* elementary step Si(CH3)2* + * → SiCH3* + CH3* on Ir(111): rev-vdW-DF2 length of the breaking Si-C bond in the transition state 2.09 Å, modulus of the imaginary harmonic frequency of the transition structure on a rigid slab 110 cm⁻¹, net Bader charge of the adsorbate at the transition state 1.06 e, change in forward activation energy on including zero-point energy 0.00 eV
* the reaction cyclo[CH(SiCl2)CHCHCHCH]* → (Cp)* + SiCl2* on Sc/Si-terminated ScSi(010) (axes c < a < b): rev-vdW-DF2 (remark: the saddle is mainly another motion than the bond's breaking; further bonds break past the saddle) length of the breaking Si-C bond in the transition state 1.98 Å, modulus of the imaginary harmonic frequency of the transition structure on a rigid slab 11 cm⁻¹, net Bader charge of the adsorbate at the transition state -1.35 e, change in forward activation energy on including zero-point energy -0.04 eV
* reaction cyclo[CH(SiH)CHCHCHCH]* → (Cp)* + SiH* on Si-terminated ZrSi2(021) (axes c < a < b): rev-vdW-DF2 length of the breaking Si-C bond in the transition state 2.25 Å, modulus of the imaginary harmonic frequency of the transition structure on a rigid slab 127 cm⁻¹, net Bader charge of the adsorbate at the transition state -0.50 e, change in forward activation energy on including zero-point energy -0.04 eV
* transfer of SiH from adsorbed cyclo[CH(SiH)CHCHCHCH] to the Ni-terminated (100) face of δ-Ni2Si (axis order b < a < c) to leave adsorbed Cp: rev-vdW-DF2 length of the breaking Si-C bond in the transition state 2.61 Å, modulus of the imaginary harmonic frequency of the transition structure on a rigid slab 193 cm⁻¹, net Bader charge of the adsorbate at the transition state 0.11 e, change in forward activation energy on including zero-point energy -0.01 eV